Calculated properties

Q: What does PET-OMAD-S (machine-learned potential) give for neutral Mg on the Al site (site 1 of 4) in Mg3LaAl8 (space group P3, trigonal) (36-atom supercell, elemental reference states)?
A: The formation energy E_f is 0.2 eV.

Task: estimate the SCAN result for a neutral Nb-on-Mo antisite in Nb2WMo (space group F-43m) (32-atom cell, from the pure elements) (remark: doubtful: it includes the strain energy of another functional's geometry).
Answer: formation energy E_f 0.1 eV

Q: What does PET-OMAD-S (machine-learned potential) give for a neutral Cd vacancy (site 1 of 4) in Cd4SnS4Se (space group R3m, rhombohedral) (30-atom supercell, elemental reference states)?
A: The formation energy E_f is 1.0 eV.

Task: estimate the LDA result for a neutral H vacancy (site 2 of 3) in ordered Rb0.8K0.2H (space group R-3m, rhombohedral) (40-atom supercell, elemental reference states) (remark: doubtful: it includes the strain energy of another functional's geometry).
Answer: formation energy E_f 0.8 eV

Q: What does PET-OMat-S (machine-learned potential) give for neutral S on the Mo site (site 2 of 3) in TiMo3S5Se3 (space group Cm, monoclinic) (24-atom supercell, elemental reference states) (remark: doubtful: it includes the strain energy of another functional's geometry)?
A: The formation energy E_f is 5.8 eV.

Q: What does PET-OMat-S (machine-learned potential) give for neutral Si on the Ge site in Sc3Ni4Ge2Si2 (space group Immm, orthorhombic) (33-atom supercell, elemental reference states)?
A: The formation energy E_f is -0.1 eV.

Task: estimate the PBEsol result for a neutral Fe-on-Pt antisite in Fe5CoPt2 (space group I4/mmm) (32-atom cell, from the pure elements).
Answer: formation energy E_f 1.0 eV

Q: What does r²SCAN give for a neutral Mg vacancy (site 2 of 2) in Mg2RhBiO6 (space group R3, rhombohedral) (40-atom supercell, elemental reference states)?
A: The formation energy E_f is 7.2 eV.

Task: estimate the LDA result for a neutral P vacancy in Ga4PAs2Sb (space group Amm2) (32-atom cell, from the pure elements) (remark: doubtful: it includes the strain energy of another functional's geometry).
Answer: formation energy E_f 3.4 eV

Task: estimate the LDA result for a neutral F vacancy (site 1 of 3) in Rb3RhF6 (space group P-1, triclinic) (30-atom supercell, elemental reference states) (remark: doubtful: it includes the strain energy of another functional's geometry).
Answer: formation energy E_f 4.9 eV

Task: estimate the HSE06 result for neutral Ni on the Ti site in TiNi4Au (space group F-43m, cubic) (24-atom supercell, elemental reference states) (remark: doubtful: it includes the strain energy of another functional's geometry).
Answer: formation energy E_f 1.8 eV

Q: What does r²SCAN give for a neutral Ni vacancy (site 2 of 2) in CoNi3Si8 (space group Cmmm, orthorhombic) (24-atom supercell, elemental reference states)?
A: The formation energy E_f is 2.8 eV.